Calculated properties

- La5PtTe4 (I4/mmm, no. 139): r2SCAN+rVV10 bulk modulus 60 GPa
- Ba2SrAs4 (Fdd2, no. 43): r2SCAN+rVV10 bulk modulus 38 GPa
- YWN3 (Pmc21): r2SCAN bulk modulus 163 GPa
- Ba5PdAu4 (P4/mmm, no. 123): r2SCAN bulk modulus 37 GPa
- Y2CuGa (P4/mmm, no. 123): r2SCAN bulk modulus 73 GPa
- AgNiCoF6 (C2/c, no. 15): r2SCAN+U bulk modulus 55 GPa
- TaMo3 (Immm, no. 71): r2SCAN bulk modulus 257 GPa
- Mg2Co3As (R-3m, no. 166): r2SCAN bulk modulus 119 GPa